Relaxed structures from a DFT study of a free-standing (001) film of 6 cation layers cut from polar orthorhombic (Pca21) ZrO2; polar axis c, with 2 NH3 taken up on each face per 27 Å² cell, faces named by its polarization as cut

They can include metastable forms, forms that only their symmetry keeps from distorting, and reference structures, such as a clean host or a free molecule. Many lattices were held, and may come from another functional. Learned potentials proposed many of the starting structures, and made any amorphous part.

A film (12 H, 4 N, 24 O and 12 Zr atoms), relaxed in r2SCAN+rVV10:
52
Lattice="5.0622 0 0 0 5.2732 0 0 0 32.1" pbc="T T F"
H 1.623 1.097 6.996
H 3.429 3.734 6.996
H 1.428 2.549 7.748
H 3.623 5.186 7.748
N 1.915 1.657 7.785
H 2.936 1.769 7.84
N 3.136 4.293 7.786
H 2.115 4.405 7.84
O 4.509 1.794 8.818
O 0.543 4.43 8.819
Zr 0.958 0.914 9.829
Zr 4.094 3.55 9.83
O 2.462 2.223 10.676
O 2.591 4.86 10.677
O 0.019 2.315 11.274
O 5.033 4.952 11.275
Zr 3.564 0.975 12.118
Zr 1.488 3.611 12.118
O 2.103 0.071 13.185
O 2.95 2.709 13.183
O 4.624 0.917 13.905
O 0.427 3.555 13.901
Zr 1.051 0.029 14.966
Zr 4.001 2.667 14.966
O 2.495 1.315 15.872
O 2.555 3.947 15.872
O 0.02 1.435 16.38
O 5.031 4.069 16.375
Zr 3.588 0.077 17.278
Zr 1.463 2.712 17.291
O 2.882 1.761 18.388
O 2.151 4.416 18.369
O 4.691 0.083 19.022
O 0.351 2.731 19.041
Zr 4.005 1.756 20.132
Zr 1.07 4.413 20.127
O 2.563 3.086 20.971
O 2.515 0.435 21.14
O 0.016 0.477 21.514
O 0.02 3.137 21.561
Zr 3.601 4.387 22.421
Zr 1.46 1.822 22.51
O 2.667 3.033 23.542
N 2.516 0.406 23.885
H 4.296 2.184 23.917
O 0.113 1.796 24.049
N 4.9 4.418 24.42
H 2.958 1.046 24.532
H 0.626 3.782 24.503
H 2.05 4.991 24.457
H 0.068 0.136 24.58
H 4.22 4.109 25.104

A film (12 H, 4 N, 24 O and 12 Zr atoms), relaxed in r2SCAN+rVV10:
52
Lattice="5.0622 0 0 0 5.2732 0 0 0 32.2" pbc="T T F"
H 1.627 1.035 6.976
H 3.432 3.672 6.976
H 1.432 2.485 7.732
H 3.626 5.123 7.732
N 1.919 1.592 7.767
H 2.94 1.704 7.823
N 3.139 4.229 7.767
H 2.118 4.341 7.823
O 4.512 1.727 8.797
O 0.546 4.363 8.798
Zr 0.96 0.847 9.808
Zr 4.097 3.483 9.808
O 2.465 2.154 10.654
O 2.593 4.791 10.654
O 0.023 2.248 11.253
O 5.035 4.885 11.253
Zr 3.566 0.907 12.096
Zr 1.491 3.544 12.096
O 2.101 0.011 13.16
O 2.957 2.648 13.159
O 4.623 0.856 13.884
O 0.433 3.493 13.883
Zr 4.005 2.611 14.943
Zr 1.053 5.247 14.944
O 2.497 1.26 15.841
O 2.56 3.896 15.841
O 0.029 1.378 16.358
O 5.028 4.015 16.359
Zr 3.584 0.027 17.256
Zr 1.473 2.664 17.256
O 2.965 1.782 18.316
O 2.093 4.418 18.317
O 0.425 2.627 19.04
O 4.631 5.263 19.041
Zr 4.022 1.73 20.104
Zr 1.035 4.367 20.104
O 2.503 0.389 20.947
O 2.553 3.026 20.947
O 0.061 0.483 21.546
O 4.995 3.119 21.545
Zr 1.566 1.791 22.392
Zr 3.491 4.427 22.392
O 3.076 0.91 23.403
O 1.98 3.548 23.402
H 4.648 0.933 24.377
N 0.607 1.045 24.432
H 0.408 3.569 24.378
N 4.449 3.681 24.433
H 1.094 0.151 24.467
H 3.963 2.788 24.468
H 0.9 1.601 25.223
H 4.156 4.238 25.224
